{"formula": "monoclinic Co6SiTa6", "sg": "Cm, No. 8", "xc": "r2SCAN", "E_f [eV/atom]": -0.25}
{"formula": "cubic MgMnNi4", "sg": "F-43m, No. 216", "xc": "r2SCAN", "E_f [eV/atom]": -0.16}